Computed values

At the r2SCAN level, hexagonal AlZrMg in P-62m, hexagonal shows an optical dielectric constant (real part, 633 nm) of 3.1 and a dielectric loss factor ε″ at 633 nm wavelength of 23.

According to r2SCAN, BaLaIn in P4/nmm has an optical dielectric constant (real part, 633 nm) of 0.28 and a dielectric loss factor ε″ at 633 nm wavelength of 15.

At the r2SCAN level, orthorhombic Cu2RuSc3 in Cmmm, orthorhombic shows an optical dielectric constant (real part, 633 nm) of 0.87 and a dielectric loss factor ε″ at 633 nm wavelength of 10.

According to r2SCAN, orthorhombic Zn2PdMgLa in Imm2, orthorhombic has an optical dielectric constant (real part, 633 nm) of -7.3 and a dielectric loss factor ε″ at 633 nm wavelength of 15.

At the r2SCAN+rVV10 level, orthorhombic NiLa2As in Cmcm, orthorhombic shows an optical dielectric constant (real part, 633 nm) of 5.2 and a dielectric loss factor ε″ at 633 nm wavelength of 11.

According to r2SCAN, monoclinic Zr4MgSe8 in C2/m, monoclinic has an optical dielectric constant (real part, 633 nm) of 12 and a dielectric loss factor ε″ at 633 nm wavelength of 7.5.

According to r2SCAN, orthorhombic RhNiFeV in Pmmm, orthorhombic has an optical dielectric constant (real part, 633 nm) of 3.9 and a dielectric loss factor ε″ at 633 nm wavelength of 52.

At the r2SCAN level, orthorhombic Co2LaSi in Cmcm, orthorhombic shows an optical dielectric constant (real part, 633 nm) of -1.5 and a dielectric loss factor ε″ at 633 nm wavelength of 22.

According to r2SCAN, Ba4InSn3 in Pmm2 has an optical dielectric constant (real part, 633 nm) of 8.3 and a dielectric loss factor ε″ at 633 nm wavelength of 15.

According to r2SCAN, hexagonal InAg3 in P6_3/mmc, hexagonal has an optical dielectric constant (real part, 633 nm) of -12 and a dielectric loss factor ε″ at 633 nm wavelength of 9.5.

According to r2SCAN, monoclinic Zn2Pt4La3 in C2/m, monoclinic has an optical dielectric constant (real part, 633 nm) of -1.3 and a dielectric loss factor ε″ at 633 nm wavelength of 13.

According to r2SCAN, hexagonal Zn6La2Si3 in P-62m, hexagonal has an optical dielectric constant (real part, 633 nm) of 13 and a dielectric loss factor ε″ at 633 nm wavelength of 34.

According to r2SCAN, tetragonal CuHfGeAs in P4/nmm, tetragonal has an optical dielectric constant (real part, 633 nm) of 8.3 and a dielectric loss factor ε″ at 633 nm wavelength of 17.

According to r2SCAN, monoclinic Hf2Se3 in P2_1/m, monoclinic has an optical dielectric constant (real part, 633 nm) of 2.6 and a dielectric loss factor ε″ at 633 nm wavelength of 4.2.

At the r2SCAN level, tetragonal Sn2Ni9Te in P4/mmm, tetragonal shows an optical dielectric constant (real part, 633 nm) of -11 and a dielectric loss factor ε″ at 633 nm wavelength of 20.

At the r2SCAN level, tetragonal AlIr2ZrCa in I-4m2, tetragonal shows an optical dielectric constant (real part, 633 nm) of 5.2 and a dielectric loss factor ε″ at 633 nm wavelength of 19.